## ferroelectric lithium tantalate(112̄0), 10.4 Å thin film
HSE06@PBE results
calculated lowest direct band-gap energy E_dir: 5.279 eV
lab value: bulk LiTaO3 (R3c): smallest direct gap 4.9 eV (298 K)

## tetragonal germanium oxide
hybrid DFT (HSE06) results
calculated lowest direct band-gap energy E_dir: 3.031 eV
lab value: band gap 4.68 eV (rutile)

## ordered Cd₀.₅Zn₀.₅Cl₂ [C2/m], two-dimensional (2D) nanosheet, 1-layer
HSE06@PBE results
calculated lowest direct band-gap energy E_dir: 5.430 eV

## In₄O₃Te₃(010) [Cm], 8.3 Å thin film
DFT (r2SCAN) results
calculated lowest direct band-gap energy E_dir: 1.284 eV